Calculated properties

Within B1WC, In2 N4 Sc1 Y1 in I-4m2, No. 119 (+4.5% biaxial strain in the (001) plane, other dimensions held) is found to have a calculated Eg (direct) of 1.931 eV.
Within r²SCAN+D4, In1 S1 in R-3m, No. 166 is found to have a total-energy difference E − E_Pnnm of 8.24 meV per atom.
Within DFT (r2SCAN), Ac1 K1 Te2 in R-3m, No. 166 is found to have a volume of 42 A^3/atom.
Within PET-OMat-S (machine-learned potential), Ca1 P2 Ru2 in I4/mmm, No. 139 is found to have a minimum optical phonon frequency ω_min at the Γ point (imaginary modes negative) of 154.0 1/cm.
Al1 Ge1 Mn2 in I4mm, No. 107 (-1% uniaxial strain along [110]) was studied in DFT (r2SCAN) (remark: doubtful: the average over energy may be far from the value at the Fermi level itself, and can even change the other way), where its density of states within about 0.2 eV of the Fermi energy equals 0.583 states/eV per atom.
Li3MoO3F3 in R3 was studied in PET-OMAD-S (machine-learned potential), where its volume equals 10 A^3/atom.
Mg1 S1 in P4₂/mnm, No. 136 (+1% biaxial strain in the (110) plane) was studied in HLE16, where its calculated Eg (direct) equals 4.957 eV.
Mg4 O1 Te3 in R3m, No. 160 was studied in DFT-PBEsol (remark: without LO-TO splitting), where its highest-frequency Γ mode without LO–TO splitting equals 589 1/cm.